Simulation summary

At the harmonic transition-state theory on RPBE//rev-vdW-DF2 level, the H-transfer step from adsorbed CHC(O)CHC(O)O to the Pt(111) surface, CHC(O)CHC(O)O* → CC(O)CHC(O)O* + H* shows a log10 of the forward rate constant in s⁻¹ (200 °C) of 4.3, a log10 of the forward rate constant in s⁻¹ (300 °C) of 5.8, a log10 of the forward rate constant in s⁻¹ (400 °C) of 6.9 and a log10 of the backward rate constant in s⁻¹ (300 °C, per site at unit coverages) of 5.3.